First-principles data

According to LDA, HgGa2Se2Te2 (space group C2) (remark: without LO-TO splitting) has a maximum zone-center phonon frequency (no LO-TO splitting) of 242 cm^-1.

At the optPBE-vdW level, MgBe4CdTe6 (space group P3) shows a formation enthalpy of -0.44 eV/atom.

At the r2SCAN level, ordered BaMg0.5Cd1.5Ge2 (space group C222, no. 21) (+1% biaxial strain in the (001) plane, other dimensions held) (remark: without LO-TO splitting) shows a maximum zone-center phonon frequency (no LO-TO splitting) of 232 cm^-1.

According to PET-OMat-S (machine-learned potential), Co2N (space group Pnnm, no. 58) (+1.8% shear strain between [010] and [100]) (remark: without LO-TO splitting) has a maximum zone-center phonon frequency (no LO-TO splitting) of 655 cm^-1.

At the GFN1-xTB (tight binding) level, SnGeSi4 (space group I-4m2) (+2.4% shear strain between [110] and [001]) shows a strain energy per atom of 1.595 meV atom⁻¹ and a shear stress τ of 0.921 GPa.

According to PBEsol, ordered MgSiP0.5Sb0.5As (space group C2, no. 5) (+3% biaxial strain in the (001) plane, other dimensions held) (remark: without LO-TO splitting) has a maximum zone-center phonon frequency (no LO-TO splitting) of 411 cm^-1.

According to PET-OMAD-S (machine-learned potential), Ti10CdIn (space group C2/m, no. 12) (remark: doubtful: it relaxed to a cell whose proportions differ from the given one's by over 8%) has a lowest zone-centre optic mode frequency (negative when imaginary) of 82.33 cm^-1.

At the PET-OMat-S+D3(BJ) (machine-learned potential) level, HgZn4Se2Te3 (space group R3m) (+2.4% uniaxial strain along [11-20]) shows a lowest zone-centre optic mode frequency (negative when imaginary) of 17.11 cm^-1.